First-principles data

rhombohedral Ag2CuAl4 [R3m, No. 160] (-3% equibiaxial strain in (0001)) was studied in HSE06, where its calculated VBM–CBM gap equals 0.0 eV.
Within r²SCAN, HfSn2PtS8 [P3m1] is found to have a hole effective mass mh* harmonically averaged over directions of 2.144 m_e and a median optical transition energy E_med of 4.803 eV.
Within PBEsol, K3BiAs6Se12 [P-3] (remark: doubtful) is found to have a hole effective mass mh* harmonically averaged over directions of 1.365 m_e.
tetragonal Ta4Mo3 [I4/mmm, No. 139] (+2% [100] uniaxial strain) was studied in WC, where its reflectance (589 nm) equals 56.32 %, its optical constant n at 589 nm equals 3.510, its 589 nm extinction coefficient equals 3.436, its optical constant n at 193 nm equals 0.989 and its 193 nm extinction coefficient equals 2.976.
Within vdW-DF-cx, hexagonal BaSb [P63/mmc, No. 194] is found to have a density of electronic states g(E) within roughly 0.2 eV on either side of the Fermi level of 1.204 states/eV per atom, an average vF of 3.204 10⁵ m/s and an E − E(P-62m) of 289.0 meV per atom.
Within MACE-MPA-0+D3(BJ) (machine-learned potential), rhombohedral CaZnAsI [R-3m, No. 166] is found to have a compression modulus of 26 GPa.
tetragonal Sr2CuPd3P4 [P-4m2, No. 115] (fixed Sr2CuNi3P4 cell) was studied in PBEsol, where its density of electronic states g(E) within roughly 0.2 eV on either side of the Fermi level equals 0.313 states/eV per atom.
tetragonal CBrN [I4mm, No. 107] (at a pressure of 2 GPa) was studied in HSE06+D3, where its threshold energy for strong absorption (10 per micrometer) equals 7.165 eV, its reflectance (589 nm) equals 6.514 %, its optical constant n at 589 nm equals 1.685, its 589 nm extinction coefficient equals 0.000, its optical constant n at 193 nm equals 2.122 and its 193 nm extinction coefficient equals 0.001.
Within mBEEF, ScHfNO2 [I212121] is found to have an electron band mass of 0.68 m_e.
Within r²SCAN, monoclinic Zr2IrNiGe4 [Pm, No. 6] (+1.5% [001] uniaxial strain) is found to have a calculated VBM–CBM gap of 0.0 eV.
Within WC, monoclinic Ca4Ni4Ga [C2/m, No. 12] is found to have a density of electronic states g(E) within roughly 0.2 eV on either side of the Fermi level of 0.552 states/eV per atom.
Cu2GaAlO4 [P-3m1] (-0.8% biaxial strain in the (0001) plane) was studied in LDA, where its atomic volume equals 10 A^3/atom.
Within HSE06, tetragonal LaCoGe [P4/nmm, No. 129] (ferromagnetic (001) sheets with alternating magnetization) is found to have a calculated VBM–CBM gap of 0.0 eV.
rhombohedral Sn3Te4 [R-3m, No. 166] (+1.5% equibiaxial strain in (0001)) was studied in r²SCAN+rVV10, where its atomic volume equals 33 A^3/atom.
monoclinic BaSr3Pt4Te4 [C2/m, No. 12] (+1% [010] uniaxial strain) was studied in r²SCAN+D3(BJ)-ATM, where its strain energy equals 0.677 meV per atom and its stress along the uniaxial loading direction (positive for tension) equals 0.874 GPa.
tetragonal ZrCoGe2 [P4/nmm, No. 129] was studied in HSEsol, where its density of electronic states g(E) within roughly 0.2 eV on either side of the Fermi level equals 0.308 states/eV per atom.